Computed values

DFT (PBEsol) run on ordered Cd0.5Hg0.5S (No. 115) finished: formation energy per atom = -0.39 eV per atom
DFT (PBEsol) run on La6ZnInC2 (No. 123) finished: formation energy per atom = -0.18 eV per atom
DFT (PBEsol) run on Nb2CIn MAX phase (P63/mmc) finished: formation energy per atom = -0.54 eV per atom
DFT (PBE) run on monoclinic ZrO2 finished: formation energy per atom = -3.42 eV per atom; vs experimental value: formation enthalpy = -1100 kJ/mol (monoclinic, 298 K)